First-principles data

## BaSiO3 [R-3m]
HSE06 results
V/N: 11.8 Å3/atom

## Ga2Al2PAs3 [Amm2], neutral Al vacancy (next to 4 As), 32-atom cell, from the pure elements
LDA results
remark: doubtful: it includes the strain energy of another functional's geometry
E_f: 3.90 eV